Simulation summary

Compound	Symmetry	Method	Average volume of francium atoms by Bader partitioning [Å³]	Average volume of uranium atoms by Bader partitioning [Å³]	Average volume of tellurium atoms by Bader partitioning [Å³]	Average volume of oxygen atoms by Bader partitioning [Å³]
Fr2UTe3O12	R-3m	r2SCAN	39.8	15.6	9.1	14.7